Calculated properties

## Ge2SSe3 [Cm], -2.4% biaxial strain in the (001) plane
r2SCAN+D3(BJ) results
E_strain: 7.040 meV atom⁻¹
direction-averaged in-plane stress σ_ip (positive for tension): -1.714 GPa

## antiperovskite Mn3HgN [Pm-3m]
PBEsol+DMFT results
remark: not the ground state
largest long-lived d-shell local moment in the paramagnetic state: 3.377 μ_B
instantaneous d-shell moment (maximum over sites): 3.567 μ_B

## YGaF6 [Fm-3m], under biaxial strain of +2% in the (001) plane, other dimensions fixed
DFT-PBEsol results
static dielectric constant κ: 7

## Ag2Li2ZrO4 [C2/m]
DFT-PBEsol results
volume per atom: 12 Å^3/atom

## MgTiRuIr [F-43m], +2% (111) biaxial strain
DFT-HSE06 results
calculated E_g: 0.0 eV

## MgTiCuZn [F-43m], +1% (110) biaxial strain
SevenNet-l3i5 (machine-learned potential) results
remark: without LO-TO splitting
top zone-centre optical mode: 267 1/cm

## SrCaPt3Zn [R3m], +1.5% uniaxial deformation along [1-100]
r2SCAN+SOC results
volume per atom: 19 Å^3/atom

## RbCs2P [Fm-3m]
DFT-PBEsol results
incompressibility: 14 GPa

## TaNb2W2Ru [Cmmm]
DFT (LDA) results
near-Fermi-level density of states (DOS, window half-width ≈ 0.2 eV): 0.827 states/eV per atom

## SrLaPdIn [F-43m]
DFT-PBEsol results
elastic modulus C44: 6.36 GPa
direction-averaged ω_p: 4.002 eV
direction-averaged ρλ: 15.42 10⁻¹⁶ Ω m²
Poisson's ratio (Hill): 0.445
polycrystalline longitudinal sound velocity: 2.962 km s⁻¹
polycrystalline transverse sound velocity: 0.933 km s⁻¹

## ZrGaAl2 [I4/mmm], at 5 GPa
DFT-r2SCAN results
near-Fermi-level density of states (DOS, window half-width ≈ 0.2 eV): 0.281 states/eV per atom
average v_F: 7.305 10⁵ m/s

## Y3InS [Pm-3m]
MS-PBEl results
volume per atom: 28 Å^3/atom